| Compound | Symmetry | Functional | Result |
|---|---|---|---|
| RhSBr | C2/m | r2SCAN+rVV10 shifted to the HSE06 gap | computed absorption onset energy minus bandgap 0.26 eV; E$_{onset}$ (direct absorption, α = 10/μm) 2.54 eV; direct absorption coefficient at 589 nm 1.2 per μm; maximum theoretical PV efficiency for a 0.5-micrometer-thick absorber (direct absorption only) 18.8 % |
| intermetallic Sr$_2$PdCuGa$_4$ | Amm2, no. 38 | r2SCAN | interband imaginary permittivity ε″ at 3 eV 12; interband imaginary permittivity ε″ at 5 eV 4.4 |